First-principles data

rutile (titanium dioxide), Ag(Ti) center, charge 0, spin 1/2, about D2h symmetry, nucleus: O with 2 Ti at 1.89 to 1.90 Å and 1 Ag at 2.09 Å, 2.09 Å from the atom with the most spin, mean of 2 alike by HSE06 (remark: this charge is never the stable one) → principal ¹⁷O hyperfine value (smallest in size) -64.5 MHz, principal ¹⁷O hyperfine value (middle in size) -65.6 MHz, principal ¹⁷O hyperfine value (largest in size) -145 MHz, core-polarization part of the isotropic ¹⁷O hyperfine coupling 22.6 MHz
conversion of adsorbed CHCCHCHO and adsorbed oxygen into adsorbed CHCCHCO and adsorbed OH on Rh(100) by RPBE//rev-vdW-DF2 → activation barrier from the separately adsorbed reactants 1.31 eV
beta-Ga2O3 (C2/m), N on O's site next to a vacancy of Ga, on the Ga site with 4 O neighbours at a mean 1.84 Å and the O site with 3 Ga neighbours at a mean 1.87 Å, net spin 1 μB at charge +1 and 2 μB at charge 0, in a metastable form at charge +1 by HSE06 (remark: it has rearranged away from the named sites; the same atoms are lower as another defect; one charge is never the lowest (negative U)) → transition level above valence band (+1/0) 2.77 eV, transition level below conduction band (+1/0) 1.44 eV
amorphous In-Ga-Zn-O (In:Ga:Zn = 4:1:1), In atom (bonded to 5 O; 2.79 Å from the defect) at an O vacancy holding two H (charge +2; as one H on metal and a hydroxyl; the missing O was bonded to 3 In; nearest metals In at 2.1 Å, In at 2.1 Å, In at 2.2 Å, In at 3.0 Å and In at 3.5 Å) by HSE06 on r²SCAN geometries (remark: such values missed their lab check, which had only other elements; a learned potential made the glass; the structure isn't a minimum in HSE06) → quadrupole coupling C_Q of ¹¹⁵In 121 MHz
Ag segregated to a substitutional site at the Σ5 (210)[001] STGB in fcc Cu, 0 K tensile test normal to the grain boundary with no lateral cell relaxation, one Ag atom for every 0.14 nm² of boundary, 30-site bicrystal model measuring 3.6 Å in its narrowest direction with a boundary every 12 Å, original gauge length for strain taken as the clean bicrystal's length by r2SCAN → distance between the Cu-Cu neighbours that the load stretches most (at the highest stress) 3.25 Å, radius of the largest void, to the nearest nucleus (at the highest stress) 2.3 Å, largest lateral slip between neighbouring atoms (at the highest stress) 0.1 Å
a bilayer of WSSe (Se-W-S from the bottom) on WSSe (S-W-Se from the bottom) in AbA BcB stacking, under a vertical pressure of 4 GPa, sites lettered from the bottom, anions in capitals by optB86b-vdW (remark: not checked against measurements) → computed band gap 1.27 eV
nickel (Fm-3m, cubic), P(i) center, FM state, most stable position, P 6-fold coordinated to Ni, P chemical potential from P2(g) by RPBE (remark: not checked against measurements) → solution energy (without zero-point energy) 0.41 eV, solution energy (with zero-point energy) 0.47 eV
fluorine adatom defect on an unsupported 2H-WSe2 monolayer with 4% in-plane biaxial tensile strain by r²SCAN+rVV10 with spin–orbit coupling (remark: the same atoms are lower as another defect; such values missed their lab check) → transition level above valence band (+1/0) 0.02 eV, transition level below conduction band (+1/0) 0.94 eV, transition level relative to the vacuum level (+1/0) -5.24 eV
amorphous SiO2 surface carrying 4.1 × 10¹⁴ OH/cm², band of the rock of CH3 bonded to Si (mixed with the torsion of OH bonded to Si; the 2nd highest in wavenumber of 3 such; one mode per cell) at the reacting site after the step O-H* + SiMe3(OMe) → O-SiMe2(OMe)* + CH4, cell area 1.5 nm² by r²SCAN+rVV10 (remark: such values missed their lab check in r2SCAN+rVV10; one small patch, and a learned potential made the glass; the product may have lower forms) → harmonic wavenumber 753 cm-1
amorphous In-Ga-Zn-O (In:Ga:Zn = 1:1:2), O atom (bonded to 3 In and 1 Zn; 3.97 Å from the defect) at interstitial H (charge -1; as H on metal; nearest metals Ga at 1.7 Å, In at 1.9 Å, Zn at 2.8 Å, Zn at 2.9 Å and Zn at 3.2 Å) by r2SCAN (remark: not checked against measurements; a learned potential made the glass; usually not the lowest form at this charge; without the cell's charged background, about 0.2 eV higher per unit of positive charge; with the core hole its sign may differ) → initial-state O 1s binding-energy shift (relative to its element's mean in the defect-free film) -0.17 eV, initial-state O 1s binding-energy shift (relative to the same atom without the defect) -0.22 eV
wurtzite AlN (P63mc), Y on Al's site next to interstitial H, charge 0, spin 1/2, about Cs symmetry, nucleus: N with 3 Al at 1.87 Å and 1 Y at 2.22 Å, 2.28 Å from the atom with the most spin by HSE06 (remark: this charge is never the stable one) → principal ¹⁴N hyperfine value (smallest in size) 3.28 MHz, principal ¹⁴N hyperfine value (middle in size) 3.28 MHz, principal ¹⁴N hyperfine value (largest in size) 10.5 MHz, core-polarization part of the isotropic ¹⁴N hyperfine coupling -2.09 MHz
dimerized Si(100) slab (2×1 reconstruction, one terminal H per dimer atom), band of the skeletal bend at N bonded to two C and Hf (mixed with the skeletal bend at Hf bonded to three N and Si; the 3rd highest in wavenumber of 3 such; 2 modes per cell) at the reacting site after the step Si-H* + Hf(NEt2)4 → Si-Hf(NEt2)3* + HNEt2, cell area 1.2 nm² by rev-vdW-DF2 (remark: not checked against measurements; the product may have lower forms) → infrared intensity (per cell, field normal to the surface) 2.4 km/mol